Calculated properties

formula  symmetry  system  theory  remark  energy of defect formation with the Fermi level at the gap centre [eV]
Ba2SrO3  Immm  barium interstitial, in the growth that favours it most  r2SCAN with HSE06 band edges  further charges may be stable  1.93
Y3ONS2  C2/m  antisite oxygen on the sulfur sublattice, site 4i at 0.22 0 0.15, in the growth that favours it most  r2SCAN with HSE06 band edges  -  1.36
MgCd7O8  P3m1  Mg on Cd's site, site 1b at 1/3 2/3 0.49, in the growth that favours it most  r2SCAN with HSE06 band edges  -  0.05
LiCuO  I4/mmm  interstitial Li, in the growth that favours it most  r2SCAN with HSE06 band edges  further charges may be stable  1.53
Sr2Bi2O7  Imma  Cl on O's site, site 8h at 0 0.09 0.27, in equilibrium with the phases into which the crystal would decompose  r2SCAN with HSE06 band edges  further charges may be stable  1.02
Ba3CdTa2O9 (barium cadmium tantalate)  P-3m1  interstitial hydrogen atom, in the growth that favours it most  r2SCAN with HSE06 band edges  -  0.74
BiCuO2  P2_1/m  bismuth-site lead, in the growth that favours it most  r2SCAN+rVV10 with HSE06 band edges  -  0.33
LuBi3O6  R-3  Pb on Bi's site, in the growth that favours it most  r2SCAN with HSE06 band edges  further charges may be stable  -0.12
SrCa3Te4  Cmmm  calcium-site manganese, site 2b at 0.5 0 0, in the growth that favours it most  r2SCAN+rVV10 with HSE06 band edges  -  0.42
CuNb3O8  P2_1/c  antisite niobium on the copper sublattice, in the growth that favours it most  r2SCAN with HSE06 band edges  -  3.14
BaGeSi3O9  P-6c2  germanium-site aluminum, in the growth that favours it most  r2SCAN with HSE06 band edges  further charges may be stable  0.08
Mg2SiO4 (magnesium orthosilicate)  Cmc2_1  antisite silicon on the magnesium sublattice, site 4a at 0 0.36 0.17, in the growth that favours it most  r2SCAN with HSE06 band edges  further charges may be stable  0.44
As2TeSe2  C2/m  vacant tellurium site, in the growth that favours it most  r2SCAN+rVV10 with HSE06 band edges  further charges may be stable; From another starting structure this defect rearranged the whole cell, so a lower form exists, its energies are upper limits, and its levels may be wrong. But that is only a suspicion, since that run was in the first supercell, whose crystal had moved, and may have been on another site  1.35
BaSrO2  R-3m  barium-site lanthanum, in the growth that favours it most  r2SCAN with HSE06 band edges  further charges may be stable  -1.66
La2O2Se (lanthanum oxyselenide)  P-3m1  lanthanum-site vanadium, in the growth that favours it most  r2SCAN with HSE06 band edges  -  1.57
Cd3ZnO4  Pmn21  interstitial Cd, in the growth that favours it most  r2SCAN with HSE06 band edges  further charges may be stable  -0.75
Ruddlesden-Popper Ba2SnO4  I4/mmm  interstitial H, in the growth that favours it most  r2SCAN with HSE06 band edges  -  0.52
TiSn2O4  P4_2/mbc  titanium interstitial, in the growth that favours it most  r2SCAN with HSE06 band edges  -  3.24
B-tantalum pentoxide  -  interstitial chromium atom, in the growth that favours it most  r2SCAN with HSE06 band edges  -  -3.52
Ba3SrO4  Cmmm  V on Sr's site, in the growth that favours it most  r2SCAN with HSE06 band edges  further charges may be stable  -1.42
Ta6O13(TeO3)2  P6_3/m  antisite tellurium on the tantalum sublattice, in the growth that favours it most  r2SCAN+rVV10 with HSE06 band edges  -  0.62
Ba8Al10O5(BO3)12  P-1  barium-site lanthanum, site 2i at 0.3 0.93 0.85, in the growth that favours it most  r2SCAN with HSE06 band edges  further charges may be stable  -0.38
wolframite-type indium niobate  -  indium interstitial, in the growth that favours it most  r2SCAN with HSE06 band edges  further charges may be stable  0.63
tetragonal barium titanate  -  barium-site lanthanum, in the growth that favours it most  r2SCAN with HSE06 band edges  further charges may be stable; By its imaginary polar vibration the perfect crystal would distort at 0 K, and these numbers are for the undistorted form  -1.51
Mg2HfO4  C2/m  oxygen-site fluorine, site 4i at 0.16 0 0.32, in the growth that favours it most  r2SCAN with HSE06 band edges  further charges may be stable  -1.09
In7GaP8  F-43m  indium interstitial, in the growth that favours it most  r2SCAN+rVV10 with HSE06 band edges  further charges may be stable  2.12
CdPtGeO5  C2/c  cadmium-site lithium, in equilibrium with the phases into which the crystal would decompose  r2SCAN with HSE06 band edges  further charges may be stable  0.11
Al2Sn(BO3)2F2  I41/amd  B vacancy, in the growth that favours it most  r2SCAN with HSE06 band edges  -  5.69
rocksalt scandium nitride  -  nitrogen-site sulfur, in the growth that favours it most  r2SCAN with HSE06 band edges  further charges may be stable  0.52
BaAs2O6  C2/c  barium-site lanthanum, in the growth that favours it most  r2SCAN with HSE06 band edges  -  0.61
Cd3BeS4  P-43m  cadmium-site gadolinium, in the growth that favours it most  r2SCAN with HSE06 band edges  -  0.64
zircon-type lutetium orthovanadate  I4_1/amd  lutetium interstitial, in the growth that favours it most  r2SCAN with HSE06 band edges  further charges may be stable  1.05